| Compound | Symmetry | Case | Method | Remark | Electron affinity (EA) [eV] |
|---|---|---|---|---|---|
| AgAlSe₂ | P3m1, trigonal | (112̄0)-oriented surface, thickness t = 7.4 Å | optB88-vdW | - | 3.74 |
| OsRuP4 | P2/m | (110) surface, 5.0 Å film | HSE06 | - | 4.46 |
| CaF₆GaLi | P312, trigonal | (112̄0)-oriented surface, thickness t = 7.6 Å | r2SCAN | - | 2.68 |
| CdF₄Rb₂ | I4/mmm, tetragonal | (001)-oriented surface, thickness t = 6.9 Å | PBEsol | - | 1.74 |
| Li₂Se₄SnSr | I4̄2m, tetragonal | (100)-oriented surface, thickness t = 10.5 Å | r2SCAN+SOC | - | 4.09 |
| Cd₂HgSSe₂ | I4̄m2, tetragonal | (100)-oriented surface, thickness t = 6.4 Å | PBEsol+D3 | - | 4.20 |
| BiIn₃S₆ | P2₁/m, monoclinic | (010)-oriented surface, thickness t = 7.7 Å | LDA | - | 5.02 |
| CuCd2GaS4 | Cm | (010) surface, 3.9 Å film | PBEsol | - | 3.74 |
| GeSi₂ | I4₁/amd, tetragonal | (110)-oriented surface, film thickness: 12.4 Å, termination: H | HSE06 | - | 3.53 |
| ordered Mg₀.₅Cd₀.₅Te | Cm, monoclinic | (010)-oriented surface, thickness t = 6.9 Å | r2SCAN | - | 3.31 |
| Cs₂F₆GaRb | Fm3̄m, cubic | (110)-oriented surface, thickness t = 12.9 Å | r2SCAN+rVV10+SOC | - | 1.21 |
| H₆IrNaRa | F4̄3m, cubic | (110)-oriented surface, thickness t = 8.4 Å | PBEsol | doubtful: the cells may differ in a second way, such as a distortion that only some of them made, so their differences needn't come from the stated change | 1.65 |
| AsI₅Pb₄ | C2/m, monoclinic | (100)-oriented surface, thickness t = 9.6 Å | TASK | - | 3.21 |
| InSbSe | Pm | sheet, 4 layers | r2SCAN+D3(BJ) | doubtful | 3.61 |
| BrCuO₂Sr₂ | R3̄m, rhombohedral | (112̄0)-oriented surface, thickness t = 6.0 Å | PBEsol+U+D3 | - | 1.20 |
| ordered InTe₀.₂₅Se₀.₃₇₅S₀.₃₇₅ | - | neutral Te vacancy (site 2 of 2) in a sheet, cell size N_atoms = 32 | r2SCAN | doubtful | 4.70 |